| crystal | case | method | remark | initial-state O 1s core-level binding energy shift relative to the O average in the defect-free film [eV] | change in the atom's initial-state O 1s binding energy on introducing the defect [eV] |
|---|---|---|---|---|---|
| InGaZnO4 quenched into the amorphous state at 3 K ps⁻¹ | O atom (bonded to 1 In, 1 Ga and 2 Zn; 3.07 Å from the defect) at an O vacancy holding two H (charge +2; as one H on metal and a hydroxyl; the missing O was bonded to 1 In, 1 Ga and 2 Zn; nearest metals Ga at 1.9 Å, Zn at 2.1 Å, Zn at 2.5 Å, In at 2.6 Å and Ga at 3.5 Å) | DFT-r2SCAN | not checked against measurements; a learned potential made the glass; includes a lasting rearrangement of the glass; without the cell's charged background, about 0.2 eV higher per unit of positive charge; with the core hole its sign may differ | -0.03 | 0.00 |